First-principles data

| Crystal | Symmetry | Case | Theory | Remark | Result |
|---|---|---|---|---|---|
| orthorhombic cordierite Mg₂Al₄Si₅O₁₈ | - | lithium atom occupying a magnesium lattice site | r²SCAN with HSE06 band edges | further charges may be stable | emission FWHM at 300 K for electron capture in charge state 0 0.86 eV |
| orthorhombic scandium tungstate | - | magnesium atom occupying a scandium lattice site | r²SCAN with HSE06 band edges | - | emission FWHM at 300 K for electron capture in charge state 0 0.67 eV |
| BaAu2O4 | I41/a | Cl on O's site | r²SCAN with HSE06 band edges | further charges may be stable | PL FWHM (300 K, hole capture, initial charge 0) 0.38 eV |
| CaSn(BO₃)₂ | R3̄ | tin-on-calcium antisite | r²SCAN with HSE06 band edges | further charges may be stable | emission FWHM at 300 K for electron capture in charge state +1 0.71 eV |
| BaSr3F8 | Pm-3m | interstitial F | r²SCAN with HSE06 band edges | - | emission FWHM at 300 K for electron capture in charge state 0 0.66 eV |
| In₃GaO₆ | Ia3̄ | oxygen self-interstitial | r²SCAN with HSE06 band edges | - | emission FWHM at 300 K for electron capture in charge state +1 0.58 eV |
| Dy2O3 | Ia-3 | interstitial Mo | DD-RSH-CAM | further charges may be stable | PL FWHM (300 K, hole capture, initial charge +2) 0.65 eV |
| K₃Na₂SnP₃ | Cmce | aluminum atom occupying a tin lattice site | r²SCAN+rVV10 with HSE06 band edges | further charges may be stable | emission FWHM at 300 K for electron capture in charge state 0 0.33 eV |